First-principles data

At the r2SCAN level, Ni3AuC (Pm-3m) shows a PDOS(EF) of nickel 3d orbitals per eV per atom of Ni of 0.57, a PDOS(EF) of gold 5d orbitals per eV per atom of Au of 0.089 and a PDOS(EF) of carbon 2p orbitals per eV per atom of C of 0.41.

According to r²SCAN+rVV10, Sr4PSe2Cl (I4/mmm) has an electron DOS mass mde of 0.70 mₑ, a CB effective density of states at room temperature of 1.5e+19 cm⁻³, an energy offset of the second conduction band from the first of 0.00 eV, an effective hole mass of 0.71 mₑ, a mh* (DOS) of 1.2 mₑ and an effective valence band density of states (300 K) of 3.3e+19 cm⁻³.